{"compound": "B20 PtAl", "space_group": "P2_13", "system": "Si incorporated on the Pt sublattice, 6.25% Si doping", "method": "hybrid DFT (HSE06)", "density of states within about 0.4 eV of the Fermi level [states/eV per atom]": 0.176}
{"compound": "Hf3C2Sn MAX phase", "system": "Cd incorporated on the Sn sublattice, 1 in every 6 substituted", "method": "HISS", "density of states within about 0.4 eV of the Fermi level [states/eV per atom]": 0.192}